DFT results

formula & symmetry & system & theory & mean density of states in a window of roughly ±0.4 eV centred on E_F [states/eV per atom] & near-E_F spin polarization [%] & total spin moment m_s of the cell [Bohr magnetons] & maximum local spin moment [Bohr magnetons] \\
\hline
orthorhombic Fe3AuO & Cmcm, orthorhombic & O-site S (S_O), 1 in every 6 substituted & r2SCAN+rVV10 & 0.481 & -58.13 & 57.16 & 3.242 \\
CuAl2O4 & I41/amd & Sn substituting for Cu, 1 in 4 & WC & 0.404 & -44.65 & 0.972 & 0.277 \\